According to r2SCAN, SmIrSb (Pnma, no. 62) has a number of electrons in occupied 5d states per Sm atom of 2.2, an occupied Sm 5d band center relative to the Fermi level of -2.63 eV, a number of electrons in occupied 5d states per Ir atom of 8.2, an occupied Ir 5d band center relative to the Fermi level of -2.57 eV, a number of electrons in occupied 5s states per Sb atom of 1.5 and an occupied Sb 5s band center relative to the Fermi level of -10.36 eV.
At the r2SCAN level, ScTiNiSi₂ (C2/m, no. 12) shows a number of electrons in occupied 3p states per Si atom of 3.2 and an occupied Si 3p band center relative to the Fermi level of -3.41 eV.
According to r2SCAN+U, Bi₂ZnCoO₆ (R3, no. 146) has a number of electrons in occupied 6s states per Bi atom of 1.7, a centre of gravity of the occupied Bi 6s states with respect to the top of the valence band of -8.61 eV, a number of electrons in occupied 6p states per Bi atom of 1.3, a centre of gravity of the occupied Bi 6p states with respect to the top of the valence band of -4.05 eV, a number of electrons in occupied 3d states per Zn atom of 9.9 and a centre of gravity of the occupied Zn 3d states with respect to the top of the valence band of -5.15 eV.
At the r2SCAN level, Ba2ZnO2F2 (I4/mmm) shows a number of electrons in occupied 2p states per F atom of 5.7 and a centre of gravity of the occupied F 2p states with respect to the top of the valence band of -5.64 eV.
According to r2SCAN+U, Li₄MnNbW₂O₁₂ (P1, no. 1) has a number of electrons in occupied 3d states per Mn atom of 4.9, a centre of gravity of the occupied Mn 3d states with respect to the top of the valence band of -3.61 eV, a number of electrons in occupied 4d states per Nb atom of 2.5, a centre of gravity of the occupied Nb 4d states with respect to the top of the valence band of -4.83 eV, a number of electrons in occupied 5d states per W atom of 3.0 and a centre of gravity of the occupied W 5d states with respect to the top of the valence band of -5.15 eV.
According to r2SCAN+U, CsMnMo2O8 (C2/m) has a number of electrons in occupied 5p states per Cs atom of 6.0, a centre of gravity of the occupied Cs 5p states with respect to the top of the valence band of -6.45 eV, a number of electrons in occupied 3d states per Mn atom of 4.8, a centre of gravity of the occupied Mn 3d states with respect to the top of the valence band of -3.52 eV, a number of electrons in occupied 4d states per Mo atom of 3.4 and a centre of gravity of the occupied Mo 4d states with respect to the top of the valence band of -4.37 eV.
According to r2SCAN+rVV10, Ra₂Zn₂Sb₂O (P6₃/mmc, no. 194) has a number of electrons in occupied 3d states per Zn atom of 10, a centre of gravity of the occupied Zn 3d states with respect to the top of the valence band of -7.04 eV, a number of electrons in occupied 5s states per Sb atom of 1.8, a centre of gravity of the occupied Sb 5s states with respect to the top of the valence band of -8.76 eV, a number of electrons in occupied 5p states per Sb atom of 4.7 and a centre of gravity of the occupied Sb 5p states with respect to the top of the valence band of -1.77 eV.
At the r2SCAN+rVV10 level, Ba₃BiAs (Cmmm, no. 65) shows a number of electrons in occupied 4s states per As atom of 1.8, an occupied As 4s band center relative to the Fermi level of -9.43 eV, a number of electrons in occupied 4p states per As atom of 5.0 and an occupied As 4p band center relative to the Fermi level of -1.54 eV.
At the r2SCAN level, BaGeSi (Pmmm, no. 47) shows a number of electrons in occupied 5p states per Ba atom of 6.0, an occupied Ba 5p band center relative to the Fermi level of -13.74 eV, a number of electrons in occupied 4s states per Ge atom of 1.6, an occupied Ge 4s band center relative to the Fermi level of -8.14 eV, a number of electrons in occupied 4p states per Ge atom of 3.3 and an occupied Ge 4p band center relative to the Fermi level of -2.42 eV.
At the r2SCAN level, YHfNi₂P₂ (P6₃/mmc, no. 194) shows a number of electrons in occupied 3p states per P atom of 3.9 and an occupied P 3p band center relative to the Fermi level of -4.48 eV.
At the r2SCAN level, Ni9Cu2Ga (P4/mmm) shows a number of electrons in occupied 3d states per Ni atom of 8.9, an occupied Ni 3d band center relative to the Fermi level of -1.96 eV, a number of electrons in occupied 3d states per Cu atom of 9.7, an occupied Cu 3d band center relative to the Fermi level of -3.11 eV, a number of electrons in occupied 4s states per Ga atom of 1.3 and an occupied Ga 4s band center relative to the Fermi level of -7.75 eV.
According to r2SCAN, SrPd₃Al₅ (Cmcm, no. 63) has a number of electrons in occupied 4d states per Pd atom of 9.4, an occupied Pd 4d band center relative to the Fermi level of -3.95 eV, a number of electrons in occupied 3p states per Al atom of 2.3 and an occupied Al 3p band center relative to the Fermi level of -3.37 eV.